Q: What does DFT (LDA) give for ordered Ta0.8Nb0.2C (R-3m)?
A: The formation energy is -0.66 eV/atom.

Q: What does GW (G0W0 from PBE) give for ordered BeSe0.75S0.25 (P-43m) ((111)-plane biaxial strain: -1%)?
A: The calculated smallest direct gap is 3.606 eV.